Calculated properties

transition-state theory on rev-vdW-DF2//r2SCAN+rVV10 (no better than guessing on published processes) gives the initial uptake of bis(tert-butylimido)bis(dimethylamido)molybdenum after the inhibitor pyridine (100 Pa; a layer with a one-molecule gap in each cell wherever it stays) on bare TiN(100) versus amorphous SiO2 with 4.1 OH per nm² (at 10 Pa precursor) (remark: this method missed its lab check on sticking probabilities; first steps on ideal surfaces, not a film's selectivity; one patch of a glass that a learned potential made; the limits are for a further step that takes 1 s or no time; the slab has a lower form; this approach missed its lab check on selectivity; uptake on SiO2 may be too high; uptake on TiN(100) is rough) a lower-bound estimate of the decadic logarithm of the uptake-rate ratio of TiN(100) to SiO2 at 150 °C of -31.4, a lower-bound estimate of the decadic logarithm of the uptake-rate ratio of TiN(100) to SiO2 at 250 °C of -29.8, a lower-bound estimate of the decadic logarithm of the uptake-rate ratio of TiN(100) to SiO2 at 350 °C of -28.7, an upper limit of log10 of the uptake rate on TiN(100) over that on SiO2 at 150 °C of -21.2, an upper limit of log10 of the uptake rate on TiN(100) over that on SiO2 at 250 °C of -19.3 and an upper limit of log10 of the uptake rate on TiN(100) over that on SiO2 at 350 °C of -18.0.